Simulation summary

the reaction HCOOH* → HCOO* + H* on Mo(110) precovered with 6.2 O per nm², 1.12 nm² cell / harmonic transition-state theory on optB88-vdW//rev-vdW-DF2 (remark: the same calculation in rev-vdW-DF2 missed its lab check on clean surfaces' barriers; the layer rearranges into a higher form than its reference, and a lower one may exist; the barrier may be too high, as the path starts above the reactants' lowest state) / log10 of the forward rate coefficient in s⁻¹ at 200 °C 10.6 / log10 of the forward rate coefficient in s⁻¹ at 300 °C 11.3 / log10 of the forward rate coefficient in s⁻¹ at 400 °C 11.8
dissociation of adsorbed HCOOH into adsorbed COOH and H on Ru(0001) with 1.3 preadsorbed ethylbenzene molecules per nm², 1.59 nm² cell, PhEt: ethylbenzene / harmonic transition-state theory on r2SCAN+rVV10//rev-vdW-DF2 (remark: the same calculation in rev-vdW-DF2 missed its lab check on clean surfaces' barriers) / log10 of the forward rate coefficient in s⁻¹ at 200 °C 13.0 / log10 of the forward rate coefficient in s⁻¹ at 300 °C 13.0 / log10 of the forward rate coefficient in s⁻¹ at 400 °C 12.9 / log10 of the reverse rate constant in s⁻¹ at 300 °C, per site at unit coverages 1.9